formula  case  method  remark  result
gaseous MnO2F  name: fluorodioxomanganese  B2GP-PLYP-D3(BJ)//ωB97X-D3(BJ)  not checked against measurements; a ground state's spin is unsure; spin-contaminated; this method's vertical and adiabatic electronic energies are in an impossible order, so at least one is poor  vertical electron affinity 2.79 eV
gaseous TiCl3(OAc)  name: (acetato)trichlorotitanium  CCSD(T)//ωB97X-D3(BJ)  not checked against measurements; a large triples correction  vertical electron affinity 2.06 eV; adiabatic electron affinity 2.55 eV; anion vertical detachment energy 3.02 eV
gaseous Rh(NO)  name: nitrosylrhodium  B2GP-PLYP-D3(BJ)//ωB97X-D3(BJ)  not checked against measurements; this method's vertical and adiabatic electronic energies are in an impossible order, so at least one is poor  vertical electron affinity 0.80 eV